Relaxed structures from a DFT study of these cases:
- a 2-atom Sb cluster on Ru(0001), with a quarter layer of O in hcp hollows (2×2)
- a single Sb adatom on Ru(0001), with a quarter layer of O in hcp hollows (2×2)
- a 3-atom Sb cluster on Ru(0001), with a quarter layer of O in hcp hollows (2×2)
- a 4-atom Sb cluster on Ru(0001), with a quarter layer of O in hcp hollows (2×2)
- a 5-atom Sb cluster on Ru(0001), with a quarter layer of O in hcp hollows (2×2)
- a 6-atom Sb cluster on Ru(0001), with a quarter layer of O in hcp hollows (2×2)

They can include metastable forms and reference structures, such as a clean host or a free molecule. Learned potentials proposed many of the starting structures, and made any amorphous part.

A slab (O4Ru64Sb6), relaxed in r2SCAN+rVV10 with the first 32 atoms held:
74
Lattice="10.788 0 0 -5.394 9.3427 0 0 0 26" pbc="T T F"
Ru -0.004 1.56 2
Ru 2.693 1.56 2
Ru 5.39 1.56 2
Ru 8.087 1.56 2
Ru -1.353 3.896 2
Ru 1.344 3.896 2
Ru 4.041 3.896 2
Ru 6.738 3.896 2
Ru -2.701 6.231 2
Ru -0.004 6.231 2
Ru 2.693 6.231 2
Ru 5.39 6.231 2
Ru -4.05 8.567 2
Ru -1.353 8.567 2
Ru 1.344 8.567 2
Ru 4.041 8.567 2
Ru 1.344 0.781 4.126
Ru 4.041 0.781 4.126
Ru 6.738 0.781 4.126
Ru 9.435 0.781 4.126
Ru -0.004 3.117 4.126
Ru 2.693 3.117 4.126
Ru 5.39 3.117 4.126
Ru 8.087 3.117 4.126
Ru -1.353 5.453 4.126
Ru 1.344 5.453 4.126
Ru 4.041 5.453 4.126
Ru 6.738 5.453 4.126
Ru -2.701 7.788 4.126
Ru -0.004 7.788 4.126
Ru 2.693 7.788 4.126
Ru 5.39 7.788 4.126
Ru 0.004 1.558 6.206
Ru 5.384 1.556 6.204
Ru 1.323 3.897 6.24
Ru -2.698 6.238 6.206
Ru -0.013 6.212 6.24
Ru 2.692 6.231 6.206
Ru 2.696 1.54 6.262
Ru 8.087 1.54 6.276
Ru -1.343 3.901 6.273
Ru 4.053 3.9 6.252
Ru 6.722 3.905 6.276
Ru 5.397 6.209 6.263
Ru -4.035 8.575 6.267
Ru -1.368 8.579 6.262
Ru 1.355 8.574 6.252
Ru 4.026 8.584 6.263
Ru 2.684 3.137 8.316
Ru 8.082 3.114 8.303
Ru 1.259 5.402 8.35
Ru 0.008 7.77 8.316
Ru 5.39 7.788 8.278
Ru 1.438 0.724 8.355
Ru 3.962 0.735 8.365
Ru 6.787 0.754 8.396
Ru 9.394 0.76 8.384
Ru -0.015 3.165 8.383
Ru 5.391 3.173 8.397
Ru -1.316 5.419 8.383
Ru 4.128 5.413 8.368
Ru 6.7 5.426 8.384
Ru -2.703 7.899 8.355
Ru 2.702 7.882 8.37
O 0.07 1.502 9.52
O 5.322 1.52 9.528
O -2.714 6.326 9.519
O 2.693 6.229 9.556
Sb 8.116 0.022 10.63
Sb -0.105 4.614 10.644
Sb 5.424 4.691 10.632
Sb 2.741 3.228 10.933
Sb 0.118 7.761 10.932
Sb 2.636 6.186 11.654

A slab (O4Ru64Sb6), relaxed in r2SCAN+rVV10 with the first 32 atoms held:
74
Lattice="10.788 0 0 -5.394 9.3427 0 0 0 26" pbc="T T F"
Ru -0.004 1.56 2
Ru 2.693 1.56 2
Ru 5.39 1.56 2
Ru 8.087 1.56 2
Ru -1.353 3.896 2
Ru 1.344 3.896 2
Ru 4.041 3.896 2
Ru 6.738 3.896 2
Ru -2.701 6.231 2
Ru -0.004 6.231 2
Ru 2.693 6.231 2
Ru 5.39 6.231 2
Ru -4.05 8.567 2
Ru -1.353 8.567 2
Ru 1.344 8.567 2
Ru 4.041 8.567 2
Ru 1.344 0.781 4.126
Ru 4.041 0.781 4.126
Ru 6.738 0.781 4.126
Ru 9.435 0.781 4.126
Ru -0.004 3.117 4.126
Ru 2.693 3.117 4.126
Ru 5.39 3.117 4.126
Ru 8.087 3.117 4.126
Ru -1.353 5.453 4.126
Ru 1.344 5.453 4.126
Ru 4.041 5.453 4.126
Ru 6.738 5.453 4.126
Ru -2.701 7.788 4.126
Ru -0.004 7.788 4.126
Ru 2.693 7.788 4.126
Ru 5.39 7.788 4.126
Ru 2.702 1.54 6.238
Ru 8.079 1.539 6.243
Ru -0.002 1.565 6.224
Ru 5.39 1.572 6.197
Ru -2.696 6.226 6.221
Ru 2.691 6.224 6.207
Ru -4.04 8.566 6.25
Ru 4.016 8.571 6.236
Ru -1.34 3.902 6.269
Ru 1.33 3.902 6.268
Ru 4.053 3.905 6.252
Ru 6.726 3.909 6.255
Ru 0.001 6.204 6.255
Ru 5.39 6.223 6.256
Ru -1.362 8.574 6.271
Ru 1.346 8.572 6.269
Ru 1.434 0.736 8.347
Ru 9.326 0.711 8.343
Ru 2.7 3.112 8.312
Ru 8.076 3.113 8.316
Ru 5.384 3.227 8.338
Ru 4.121 5.402 8.345
Ru -0.003 7.751 8.296
Ru 5.384 7.801 8.303
Ru 4.009 0.757 8.365
Ru 6.762 0.789 8.378
Ru -1.289 5.438 8.404
Ru 1.302 5.437 8.422
Ru 6.655 5.399 8.353
Ru 2.696 7.833 8.388
Ru -2.692 7.857 8.389
Ru -0.011 3.16 8.505
O 5.363 1.677 9.516
O -2.758 6.226 9.523
O 2.799 6.224 9.548
O -0.029 1.398 9.576
Sb 2.795 0.135 10.647
Sb -1.581 3.897 10.588
Sb 1.564 3.893 10.579
Sb 2.431 9.257 10.601
Sb 5.917 7.637 10.861
Sb -0.389 0.952 11.619

A slab (O4Ru64Sb6), relaxed in r2SCAN+rVV10 with the first 32 atoms held:
74
Lattice="10.788 0 0 -5.394 9.3427 0 0 0 26" pbc="T T F"
Ru -0.004 1.56 2
Ru 2.693 1.56 2
Ru 5.39 1.56 2
Ru 8.087 1.56 2
Ru -1.353 3.896 2
Ru 1.344 3.896 2
Ru 4.041 3.896 2
Ru 6.738 3.896 2
Ru -2.701 6.231 2
Ru -0.004 6.231 2
Ru 2.693 6.231 2
Ru 5.39 6.231 2
Ru -4.05 8.567 2
Ru -1.353 8.567 2
Ru 1.344 8.567 2
Ru 4.041 8.567 2
Ru 1.344 0.781 4.126
Ru 4.041 0.781 4.126
Ru 6.738 0.781 4.126
Ru 9.435 0.781 4.126
Ru -0.004 3.117 4.126
Ru 2.693 3.117 4.126
Ru 5.39 3.117 4.126
Ru 8.087 3.117 4.126
Ru -1.353 5.453 4.126
Ru 1.344 5.453 4.126
Ru 4.041 5.453 4.126
Ru 6.738 5.453 4.126
Ru -2.701 7.788 4.126
Ru -0.004 7.788 4.126
Ru 2.693 7.788 4.126
Ru 5.39 7.788 4.126
Ru -0.014 1.553 6.195
Ru 5.396 1.565 6.209
Ru -1.329 3.896 6.236
Ru -2.704 6.224 6.219
Ru 0.003 6.225 6.246
Ru 2.699 6.228 6.227
Ru -4.036 8.583 6.237
Ru -1.37 8.588 6.23
Ru 8.085 1.546 6.253
Ru 2.69 1.556 6.266
Ru 1.334 3.899 6.27
Ru 4.069 3.907 6.255
Ru 6.727 3.902 6.265
Ru 5.391 6.218 6.265
Ru 1.351 8.573 6.255
Ru 4.026 8.571 6.253
Ru 6.822 0.737 8.347
Ru 9.341 0.731 8.34
Ru 2.724 3.133 8.293
Ru 8.096 3.115 8.313
Ru -1.267 5.395 8.337
Ru -0.022 7.789 8.297
Ru 5.389 7.801 8.312
Ru -2.695 7.912 8.341
Ru 1.359 0.76 8.38
Ru 4 0.759 8.386
Ru 0.002 3.159 8.371
Ru 5.38 3.164 8.421
Ru 1.285 5.415 8.393
Ru 4.092 5.403 8.405
Ru 2.698 7.891 8.351
Ru 6.692 5.429 8.51
O -0.11 1.519 9.519
O 5.445 1.474 9.546
O 2.673 6.28 9.518
O -2.573 6.319 9.567
Sb 2.64 0.123 10.573
Sb 6.875 3.704 10.595
Sb 5.284 6.447 10.59
Sb -0.096 4.471 10.675
Sb 0.37 7.354 10.848
Sb -2.357 6.583 11.654

A slab (O4Ru64Sb6), relaxed in RPBE with the first 32 atoms held:
74
Lattice="10.788 0 0 -5.394 9.3427 0 0 0 26" pbc="T T F"
Ru -0.004 1.56 2
Ru 2.693 1.56 2
Ru 5.39 1.56 2
Ru 8.087 1.56 2
Ru -1.353 3.896 2
Ru 1.344 3.896 2
Ru 4.041 3.896 2
Ru 6.738 3.896 2
Ru -2.701 6.231 2
Ru -0.004 6.231 2
Ru 2.693 6.231 2
Ru 5.39 6.231 2
Ru -4.05 8.567 2
Ru -1.353 8.567 2
Ru 1.344 8.567 2
Ru 4.041 8.567 2
Ru 1.344 0.781 4.126
Ru 4.041 0.781 4.126
Ru 6.738 0.781 4.126
Ru 9.435 0.781 4.126
Ru -0.004 3.117 4.126
Ru 2.693 3.117 4.126
Ru 5.39 3.117 4.126
Ru 8.087 3.117 4.126
Ru -1.353 5.453 4.126
Ru 1.344 5.453 4.126
Ru 4.041 5.453 4.126
Ru 6.738 5.453 4.126
Ru -2.701 7.788 4.126
Ru -0.004 7.788 4.126
Ru 2.693 7.788 4.126
Ru 5.39 7.788 4.126
Ru 0 1.567 6.238
Ru 5.392 1.567 6.236
Ru 2.7 1.544 6.296
Ru 8.081 1.545 6.29
Ru -1.344 3.899 6.319
Ru 1.333 3.898 6.319
Ru 4.049 3.901 6.306
Ru 6.725 3.905 6.302
Ru -2.697 6.229 6.273
Ru 0 6.206 6.311
Ru 2.69 6.223 6.254
Ru 5.386 6.22 6.309
Ru -4.045 8.56 6.308
Ru -1.362 8.575 6.323
Ru 1.348 8.573 6.322
Ru 4.02 8.567 6.287
Ru 9.371 0.737 8.421
Ru 1.384 0.751 8.437
Ru 2.694 3.11 8.414
Ru 8.073 3.113 8.405
Ru 5.385 3.207 8.437
Ru 4.106 5.409 8.448
Ru -0.002 7.764 8.381
Ru 5.381 7.792 8.403
Ru 4.018 0.756 8.474
Ru 6.755 0.786 8.492
Ru 1.301 5.447 8.517
Ru 6.664 5.406 8.455
Ru -1.302 5.455 8.497
Ru -2.691 7.846 8.493
Ru 2.693 7.823 8.493
Ru -0.013 3.151 8.618
O -0.029 1.427 9.697
O 5.376 1.678 9.69
O -2.764 6.226 9.695
O 2.783 6.215 9.711
Sb 8.043 0.028 10.724
Sb 2.765 0.327 10.827
Sb -1.617 3.8 10.769
Sb 1.575 3.808 10.774
Sb 5.853 7.871 11.036
Sb -0.231 1.238 12.132

A slab (O4Ru64Sb6), relaxed in PBEsol with the first 32 atoms held:
74
Lattice="10.788 0 0 -5.394 9.3427 0 0 0 26" pbc="T T F"
Ru -0.004 1.56 2
Ru 2.693 1.56 2
Ru 5.39 1.56 2
Ru 8.087 1.56 2
Ru -1.353 3.896 2
Ru 1.344 3.896 2
Ru 4.041 3.896 2
Ru 6.738 3.896 2
Ru -2.701 6.231 2
Ru -0.004 6.231 2
Ru 2.693 6.231 2
Ru 5.39 6.231 2
Ru -4.05 8.567 2
Ru -1.353 8.567 2
Ru 1.344 8.567 2
Ru 4.041 8.567 2
Ru 1.344 0.781 4.126
Ru 4.041 0.781 4.126
Ru 6.738 0.781 4.126
Ru 9.435 0.781 4.126
Ru -0.004 3.117 4.126
Ru 2.693 3.117 4.126
Ru 5.39 3.117 4.126
Ru 8.087 3.117 4.126
Ru -1.353 5.453 4.126
Ru 1.344 5.453 4.126
Ru 4.041 5.453 4.126
Ru 6.738 5.453 4.126
Ru -2.701 7.788 4.126
Ru -0.004 7.788 4.126
Ru 2.693 7.788 4.126
Ru 5.39 7.788 4.126
Ru 2.702 1.541 6.232
Ru 8.08 1.543 6.23
Ru 0.001 1.568 6.199
Ru 5.393 1.572 6.191
Ru 4.053 3.904 6.249
Ru 6.725 3.908 6.246
Ru -2.697 6.231 6.228
Ru 2.692 6.222 6.206
Ru 5.387 6.218 6.248
Ru -4.04 8.561 6.242
Ru 4.015 8.57 6.221
Ru -1.342 3.902 6.258
Ru 1.333 3.9 6.258
Ru -0.001 6.206 6.252
Ru -1.362 8.573 6.262
Ru 1.347 8.572 6.26
Ru 1.412 0.746 8.324
Ru 9.353 0.727 8.315
Ru 2.698 3.107 8.308
Ru 8.074 3.112 8.298
Ru 5.387 3.212 8.331
Ru 4.117 5.405 8.34
Ru 6.656 5.402 8.347
Ru -0.004 7.762 8.284
Ru 5.378 7.798 8.279
Ru 4.019 0.756 8.351
Ru 6.767 0.777 8.372
Ru -1.292 5.446 8.389
Ru 1.299 5.441 8.398
Ru 2.692 7.831 8.371
Ru -2.697 7.858 8.394
Ru -0.009 3.167 8.476
O -0.024 1.437 9.543
O 5.388 1.664 9.514
O -2.754 6.224 9.522
O 2.78 6.22 9.532
Sb 8.052 0.019 10.546
Sb 2.801 0.397 10.648
Sb -1.596 3.839 10.579
Sb 1.56 3.84 10.594
Sb 6.003 7.833 10.797
Sb -0.133 1.243 11.745

A slab (O4Ru64Sb6), relaxed in RPBE with the first 32 atoms held:
74
Lattice="10.788 0 0 -5.394 9.3427 0 0 0 26" pbc="T T F"
Ru -0.004 1.56 2
Ru 2.693 1.56 2
Ru 5.39 1.56 2
Ru 8.087 1.56 2
Ru -1.353 3.896 2
Ru 1.344 3.896 2
Ru 4.041 3.896 2
Ru 6.738 3.896 2
Ru -2.701 6.231 2
Ru -0.004 6.231 2
Ru 2.693 6.231 2
Ru 5.39 6.231 2
Ru -4.05 8.567 2
Ru -1.353 8.567 2
Ru 1.344 8.567 2
Ru 4.041 8.567 2
Ru 1.344 0.781 4.126
Ru 4.041 0.781 4.126
Ru 6.738 0.781 4.126
Ru 9.435 0.781 4.126
Ru -0.004 3.117 4.126
Ru 2.693 3.117 4.126
Ru 5.39 3.117 4.126
Ru 8.087 3.117 4.126
Ru -1.353 5.453 4.126
Ru 1.344 5.453 4.126
Ru 4.041 5.453 4.126
Ru 6.738 5.453 4.126
Ru -2.701 7.788 4.126
Ru -0.004 7.788 4.126
Ru 2.693 7.788 4.126
Ru 5.39 7.788 4.126
Ru -2.707 6.232 6.242
Ru 2.698 6.231 6.241
Ru -0.005 1.549 6.258
Ru 2.696 1.554 6.309
Ru 5.389 1.555 6.273
Ru 8.083 1.554 6.31
Ru -1.342 3.909 6.29
Ru 1.333 3.909 6.29
Ru 4.059 3.907 6.293
Ru 6.721 3.907 6.295
Ru -0.004 6.221 6.313
Ru 5.39 6.235 6.33
Ru -4.036 8.574 6.322
Ru -1.373 8.567 6.298
Ru 1.364 8.567 6.297
Ru 4.027 8.573 6.322
Ru 2.703 3.126 8.39
Ru 8.078 3.127 8.387
Ru -0.004 3.212 8.398
Ru 4.117 5.408 8.437
Ru 6.663 5.41 8.439
Ru -0.004 7.798 8.363
Ru 4.03 0.733 8.46
Ru 6.747 0.733 8.46
Ru 5.389 3.198 8.45
Ru -1.34 5.424 8.49
Ru 1.331 5.421 8.489
Ru -2.675 7.816 8.496
Ru 2.665 7.816 8.495
Ru 5.389 7.794 8.481
Ru 1.406 0.778 8.558
Ru 9.372 0.778 8.551
O 5.389 1.6 9.707
O -0.007 1.677 9.651
O -2.777 6.136 9.704
O 2.77 6.134 9.701
Sb 0 4.768 10.725
Sb 2.724 1.979 10.82
Sb 8.051 1.995 10.82
Sb -3.866 8.518 10.812
Sb 3.816 8.534 10.817
Sb -0.004 2.221 12.235

A slab (O4Ru64Sb6), relaxed in PBEsol with the first 32 atoms held:
74
Lattice="10.788 0 0 -5.394 9.3427 0 0 0 26" pbc="T T F"
Ru -0.004 1.56 2
Ru 2.693 1.56 2
Ru 5.39 1.56 2
Ru 8.087 1.56 2
Ru -1.353 3.896 2
Ru 1.344 3.896 2
Ru 4.041 3.896 2
Ru 6.738 3.896 2
Ru -2.701 6.231 2
Ru -0.004 6.231 2
Ru 2.693 6.231 2
Ru 5.39 6.231 2
Ru -4.05 8.567 2
Ru -1.353 8.567 2
Ru 1.344 8.567 2
Ru 4.041 8.567 2
Ru 1.344 0.781 4.126
Ru 4.041 0.781 4.126
Ru 6.738 0.781 4.126
Ru 9.435 0.781 4.126
Ru -0.004 3.117 4.126
Ru 2.693 3.117 4.126
Ru 5.39 3.117 4.126
Ru 8.087 3.117 4.126
Ru -1.353 5.453 4.126
Ru 1.344 5.453 4.126
Ru 4.041 5.453 4.126
Ru 6.738 5.453 4.126
Ru -2.701 7.788 4.126
Ru -0.004 7.788 4.126
Ru 2.693 7.788 4.126
Ru 5.39 7.788 4.126
Ru -0.008 1.545 6.213
Ru 2.701 1.549 6.238
Ru 5.39 1.56 6.224
Ru -1.34 3.904 6.234
Ru 1.327 3.906 6.219
Ru 4.065 3.906 6.242
Ru -2.712 6.227 6.198
Ru -0.005 6.216 6.226
Ru 2.691 6.226 6.216
Ru -4.037 8.571 6.244
Ru -1.368 8.578 6.228
Ru 1.363 8.579 6.234
Ru 8.085 1.552 6.262
Ru 6.728 3.902 6.264
Ru 5.386 6.221 6.27
Ru 4.028 8.567 6.259
Ru -0.005 7.797 8.241
Ru 2.683 3.134 8.27
Ru 0.012 3.193 8.33
Ru 5.39 3.207 8.35
Ru 1.281 5.416 8.319
Ru 4.106 5.399 8.347
Ru 6.647 5.402 8.343
Ru -1.304 5.472 8.329
Ru -2.671 7.818 8.341
Ru 4.017 0.733 8.362
Ru 6.758 0.736 8.364
Ru 9.352 0.739 8.439
Ru 1.42 0.754 8.406
Ru 8.099 3.143 8.355
Ru 2.646 7.808 8.364
Ru 5.394 7.789 8.374
O 0.005 1.589 9.502
O 5.382 1.607 9.538
O 2.664 6.104 9.523
O -2.763 6.172 9.516
Sb 2.772 1.946 10.602
Sb -0.911 4.167 10.598
Sb 3.96 8.365 10.624
Sb -3.791 8.512 10.64
Sb 7.944 1.769 10.652
Sb 0.021 1.598 11.947
